Computed values

crystal; symmetry; case; functional; remark; result
AgAu5P; P4/mmm, #123; -; LDA; -; D(E) averaged from about 0.2 eV below to about 0.2 eV above EF 0.325 states/eV per atom
BaSrCrSnO6; F-43m; +3% biaxial strain in the (001) plane; LAK; -; "D(E) averaged from about 0.2 eV below to about 0.2 eV above EF 0.382 states/eV per atom; spin polarization near EF 99.99 %; maximum local spin moment 2.181 Bohr magnetons"
CrFe5Al4; P4/mmm, #123; +2.25% uniaxial strain along [001]; MN15-L; doubtful; "D(E) averaged from about 0.2 eV below to about 0.2 eV above EF 1.044 states/eV per atom; spin polarization near EF -70.84 %; maximum local spin moment 2.946 Bohr magnetons"
ZnBi2; P-3m1, #164; +1.8% shear strain between [1-100] and [0001]; r²SCAN; doubtful: the cells may differ in a second way, such as a distortion that only some of them made, so their differences needn't come from the stated change; D(E) averaged from about 0.2 eV below to about 0.2 eV above EF 0.371 states/eV per atom
Ba2Zn7Ga; P-4m2, #115; -; PBEsol; -; D(E) averaged from about 0.2 eV below to about 0.2 eV above EF 0.670 states/eV per atom
V2CrTi; P4/mmm; -; HSE06; -; "D(E) averaged from about 0.2 eV below to about 0.2 eV above EF 1.137 states/eV per atom; average Fermi velocity 4.669 10⁵ m/s; C11 253.1 GPa; C12 165.9 GPa; C13 151.0 GPa; C33 281.1 GPa"
columbium; Im-3m, #229; +1.6% biaxial strain in the (110) plane, other dimensions held; HISS+SOC; -; "D(E) averaged from about 0.2 eV below to about 0.2 eV above EF 1.244 states/eV per atom; average Fermi velocity 6.515 10⁵ m/s; energy relative to the unstrained structure 12.00 meV atom⁻¹; average in-plane stress (tensile positive) 6.332 GPa"
CuTi2Sb3; P-4m2; +3.6% shear strain between [100] and [001]; HSE06; -; D(E) averaged from about 0.2 eV below to about 0.2 eV above EF 0.383 states/eV per atom
ZrCo5; F-43m, #216; -; mBEEF; -; "D(E) averaged from about 0.2 eV below to about 0.2 eV above EF 0.939 states/eV per atom; spin polarization near EF -63.40 %; maximum local spin moment 1.910 Bohr magnetons"
NaInBi; P1, #1; -; LDA; -; D(E) averaged from about 0.2 eV below to about 0.2 eV above EF 0.117 states/eV per atom
PtAg2Au2; Cm, #8; on the lattice of PtCd2Ag2; PBEsol; -; D(E) averaged from about 0.2 eV below to about 0.2 eV above EF 0.324 states/eV per atom
Cu6Sn; R-3m, #166; -; LDA; -; D(E) averaged from about 0.2 eV below to about 0.2 eV above EF 0.285 states/eV per atom
WPt2Ni2; C2/m, #12; -; PBEsol; -; D(E) averaged from about 0.2 eV below to about 0.2 eV above EF 0.771 states/eV per atom
Mn3AlTe6; Pm, #6; at 4.5 GPa; PBEsol; doubtful: the average over energy may be far from the value at the Fermi level itself, and can even change the other way; D(E) averaged from about 0.2 eV below to about 0.2 eV above EF 0.499 states/eV per atom
Mn3FeB3C; Pm, #6; -; TASK; -; "D(E) averaged from about 0.2 eV below to about 0.2 eV above EF 0.341 states/eV per atom; spin polarization near EF 13.48 %; maximum local spin moment 2.773 Bohr magnetons"
BaMg2AgSi; I4mm; -; PBEsol+SOC; -; D(E) averaged from about 0.2 eV below to about 0.2 eV above EF 0.439 states/eV per atom
Pt2Cu2Mn; R-3m, #166; on the lattice of Pt2Cu2Al; HISS; -; "D(E) averaged from about 0.2 eV below to about 0.2 eV above EF 0.444 states/eV per atom; spin polarization near EF -27.50 %; maximum local spin moment 4.254 Bohr magnetons"
Ti4FePd3; P4/mmm; -; vdW-DF; -; D(E) averaged from about 0.2 eV below to about 0.2 eV above EF 1.064 states/eV per atom
InGa4P2Sb3; Imm2, #44; -; v2-sregTM; -; D(E) averaged from about 0.2 eV below to about 0.2 eV above EF 0.013 states/eV per atom
W2Ru5Cu; Amm2, #38; -; PBEsol; -; "D(E) averaged from about 0.2 eV below to about 0.2 eV above EF 0.793 states/eV per atom; Hill shear modulus 155.3 GPa; Hill-averaged Young's modulus 401.2 GPa; Poisson's ratio νH in the Hill approximation 0.291; speed of sound (longitudinal, polycrystalline) 6.087 km/s; vt (polycrystal) 3.302 km/s"
Mo3NbCN3; Amm2, #38; on the lattice of Zr3NbCN3; LDA; -; D(E) averaged from about 0.2 eV below to about 0.2 eV above EF 0.741 states/eV per atom
NiSb2Se6; C2/m, #12; -; rVV10; -; D(E) averaged from about 0.2 eV below to about 0.2 eV above EF 0.477 states/eV per atom
Cu3Mg; Pm-3m; -; r2SCAN-L; -; D(E) averaged from about 0.2 eV below to about 0.2 eV above EF 0.311 states/eV per atom
Cd3Y3AgCuZn; P-6, #174; -; r²SCAN; -; D(E) averaged from about 0.2 eV below to about 0.2 eV above EF 0.681 states/eV per atom